Calculated properties

Calculations on a silicon dangling bond with three oxygen back bonds near the interface between SiO2 and Si(111) (model 2) (1.2 Å deep in a-SiO2, measured from interface 1) with HISS (remark: one site in one model; the same calculation in HSE06 missed its lab check) yield a transition level above valence band of Si (+1/0) of 0.43 eV.